DFT results

| formula | space group | functional | result |
|---|---|---|---|
| NaBeGaCl4 | P2_1/m, #11 | DFT (r2SCAN) | electron effective mass along [010] 0.99 m₀; electron effective mass along a direction 8° from [001] 1.5 m₀; electron effective mass at 8° from the normal to the bc plane 1.9 m₀ |
| K2ZnPb | Cmcm, #63 | DFT (r2SCAN) | electron mass parallel to the c-axis 0.40 m₀; me* along a 0.71 m₀; electron effective mass along [010] 1.3 m₀ |
| RbBiNiCl6 | P312 | r²SCAN+U+rVV10 | in-plane (ab) electron effective mass 17 m₀; electron mass parallel to the c-axis 14 m₀ |
| LaBiO2Br2 | P4mm, #99 | r²SCAN+rVV10 | in-plane (ab) electron effective mass 0.27 m₀; electron mass parallel to the c-axis 0.37 m₀ |
| AsTeSe | C2/m, #12 | r²SCAN+rVV10 | electron effective mass perpendicular to the bc plane 0.24 m₀; electron effective mass along [010] 0.45 m₀; electron mass parallel to the c-axis 0.97 m₀ |
| Pb(N3)Br | Pnma, #62 | DFT (r2SCAN) | electron mass parallel to the c-axis 0.41 m₀; electron effective mass along [010] 0.83 m₀; me* along a 2.7 m₀ |
| C15H19BBr2Fe | P-1, #2 | r²SCAN+rVV10 | electron effective mass in a direction tilted 7 degrees from the a axis 2.1 m₀; electron effective mass along an axis tilted 7 degrees from [011] 9.7 m₀; electron effective mass along an axis tilted 21 degrees from [01−1] 10 m₀ |
| AgCdF6 | P-1, #2 | DFT (r2SCAN) | me* (16° from c*) 3.1 m₀; effective mass of electrons at an angle of 13° to the crystallographic b axis 4.4 m₀; electron effective mass at 8° from the normal to the bc plane 30 m₀ |
| C24H26N2O18 | P-1 | r²SCAN+rVV10 | electron effective mass in a direction tilted 4 degrees from the a axis 3.1 m₀; electron mass parallel to the c-axis 8.3 m₀ |
| zinc silicate (Zn2SiO4) | Pnma, #62 | DFT (r2SCAN) | electron effective mass along [010] 0.34 m₀; electron mass parallel to the c-axis 0.34 m₀; me* along a 0.36 m₀ |
| BiMgO3 | P2_1/c, #14 | DFT (r2SCAN) | electron effective mass along [010] 0.63 m₀; electron effective mass in a direction tilted 10 degrees from the a axis 1.0 m₀; me* (10° from c*) 3.3 m₀ |
| C5H12CuN2O4 | P-1, #2 | r²SCAN+rVV10 | electron effective mass along an axis tilted 2 degrees from [1−1−1] 21 m₀ |